First-principles data

BiScTeO6 (space group P-31c), (0001) surface, ending in half a plane of Bi over 3 O by r²SCAN => direction-averaged surface stress (tensile positive) -0.1 N/m
Cu2ScO4 (space group C2/c), (110) surface, ending in half a plane of Cu over ScO by r²SCAN => direction-averaged surface stress (tensile positive) -0.2 N/m
(001)-oriented pre-perovskite lead titanium oxide surface, terminated by half a plane of PbTiO3 over PbTiO3 by r²SCAN => direction-averaged surface stress (tensile positive) 0.8 N/m
(111)-oriented CsCl-type ThBi surface, terminated by half a plane of Bi over Th by r2SCAN+rVV10 => direction-averaged surface stress (tensile positive) 1.2 N/m
(01-11)-oriented Li3LaAs2 surface (space group P-3m1), terminated by half a plane of Li over Li and As by r²SCAN => direction-averaged surface stress (tensile positive) 0.6 N/m
Pd2TiIn (space group Fm-3m), (110) surface, ending in Pd2TiIn over Pd2TiIn by r²SCAN => direction-averaged surface stress (tensile positive) 2.3 N/m
(110)-oriented AuBe5-type ZrCu5 surface, terminated by half a plane of Cu over ZrCu3 by r²SCAN => direction-averaged surface stress (tensile positive) 2.1 N/m
Zr5Sn3Si (space group P63/mcm), (10-10) surface, ending in Sn over Zr by r²SCAN => direction-averaged surface stress (tensile positive) 2.6 N/m
CaLaSn (space group I4/mmm), (101) surface, ending in half a plane of Ca over La by r²SCAN => direction-averaged surface stress (tensile positive) 0.5 N/m
(001)-oriented CaPtIn2 surface (space group Cmcm), terminated by In over CaPt by r²SCAN => direction-averaged surface stress (tensile positive) 1.0 N/m
(100)-oriented YIrSi surface (space group Pnma), terminated by half a plane of Y over Ir by r²SCAN => direction-averaged surface stress (tensile positive) 2.1 N/m
Sc5Se8 (space group C2/m), (20-1) surface, ending in half a plane of Sc over 3 Se by r2SCAN+rVV10 => direction-averaged surface stress (tensile positive) 0.0 N/m
(010)-oriented orthorhombic platinum dibismuthide surface, terminated by Bi over Pt by r2SCAN+rVV10 => direction-averaged surface stress (tensile positive) 0.0 N/m
(01-15)-oriented Ba4O3 surface (space group R-3m), terminated by Ba over O by r2SCAN+rVV10 => direction-averaged surface stress (tensile positive) 0.9 N/m
(100)-oriented Tm4Ni2InGe4 surface (space group C2/m), terminated by half a plane of In over Ge by r²SCAN => direction-averaged surface stress (tensile positive) 1.2 N/m
(103)-oriented anti-Ruddlesden-Popper Ba4Sb2O surface, terminated by half a plane of Ba over Sb by r2SCAN+rVV10 => direction-averaged surface stress (tensile positive) 0.1 N/m
(11-1)-oriented Hg2P3Cl surface (space group C2/c), terminated by Hg over Cl by r²SCAN => direction-averaged surface stress (tensile positive) 0.5 N/m
NiPdSi2 (space group P21/m), (10-1) surface, ending in NiPd over Si by r²SCAN => direction-averaged surface stress (tensile positive) 1.8 N/m
(001)-oriented Sm5Ir2 surface (space group C2/c), terminated by half a plane of Sm over Sm and SmIr by r²SCAN => direction-averaged surface stress (tensile positive) 1.0 N/m
MnB (manganese monoboride) (space group Cmcm), (001)-oriented surface, terminated by MnB over MnB by r²SCAN => direction-averaged surface stress (tensile positive) 2.8 N/m
(100)-oriented Sc5Sb4Te surface (space group I4/m), terminated by half a plane of ScTe over ScSb by r2SCAN+rVV10 => direction-averaged surface stress (tensile positive) 0.9 N/m
TmPt2Si2 (space group I4/mmm), (103) surface, ending in Pt over Si by r²SCAN => direction-averaged surface stress (tensile positive) 1.6 N/m
(010)-oriented Y2RhSi2 surface (space group C2/m), terminated by Y2RhSi2 over Y2RhSi2 by r²SCAN => direction-averaged surface stress (tensile positive) 1.4 N/m
(112)-oriented Ba2AgTeO6 surface (space group I4/m), terminated by O over O and O by r²SCAN => direction-averaged surface stress (tensile positive) 0.5 N/m
(010)-oriented LaOs2B2 surface (space group Fddd), terminated by B over LaOs2 by r²SCAN => direction-averaged surface stress (tensile positive) 3.5 N/m
(001)-oriented AgCu2MnSe4 surface (space group I-42m), terminated by half a plane of Cu over 2 Se by r²SCAN => direction-averaged surface stress (tensile positive) -0.3 N/m
(0001)-oriented CaAuP surface (space group P6_3/mmc), terminated by half a plane of Ca over AuP by r²SCAN => direction-averaged surface stress (tensile positive) 0.0 N/m
(111)-oriented WMo2 surface (space group Fmmm), terminated by half a plane of W over Mo by r²SCAN => direction-averaged surface stress (tensile positive) 2.8 N/m
(102)-oriented YMnSi surface (space group P4/nmm), terminated by Si over Y and Mn by r²SCAN => direction-averaged surface stress (tensile positive) 0.6 N/m
SrRhGeN (space group P4/nmm), (001) surface, ending in SrN over Ge by r²SCAN => direction-averaged surface stress (tensile positive) 1.7 N/m
Rb2WO4 (rubidium tungstate) (space group C2/m), (20-1)-oriented surface, terminated by Rb over O by r²SCAN => direction-averaged surface stress (tensile positive) 0.2 N/m
(011)-oriented Hf3C2N surface (space group Immm), terminated by half a plane of N over Hf by r²SCAN => direction-averaged surface stress (tensile positive) 0.1 N/m